First-principles data

compound	system	functional	remark	emission linewidth at 0 K for hole capture by the -1 charge state [eV]
m-hafnia	W_Hf, net spin 2 μB at charge 0 and 3 μB at charge -1	DFT-r2SCAN	the host also self-traps holes; such values missed their lab check	0.49